Simulation summary

## triclinic Pb<sub>11</sub>Si [P1, triclinic]
GGA-PBE results
remark: doubtful
density of states within about 0.4 eV of the Fermi level: 0.439 states/eV per atom

## Li2CoMn3O8 [R-3m], +1% uniaxial strain along [11-20]
GGA-PBE results
remark: doubtful
density of states within about 0.4 eV of the Fermi level: 0.269 states/eV per atom
spin polarisation near the Fermi level: -93.88 %